Calculated properties

At the RPBE level, Rh-substituting Si at the [001] symmetric tilt Σ5 (310) grain boundary in CsCl-type RhAl (one solute atom per 0.84 nm²) (remark: not checked against measurements; the solute relaxes over 1 Å off that site) shows a solute segregation energy to the energetically preferred site from a substitutional site in bulk RhAl (negative if bound) of -2.28 eV.